First-principles data

| Compound | Space group | Theory | Remark | Energy of mixing from IrO2 and WO2 in the P42/mnm structure [meV/atom] |
|---|---|---|---|---|
| Ir₃WO₈ | Immm | DFT (PBEsol) | doubtful: the cell and its end members may not have kept one structure | -6.064 |